Calculated properties

HSE06 predicts that Ni₉Ga₂Ge (P-3m1, trigonal) (remark: doubtful) has a mixing energy relative to Ni₃Ge and Ni₃Ga in the Pm-3m structure of -26.84 meV atom⁻¹.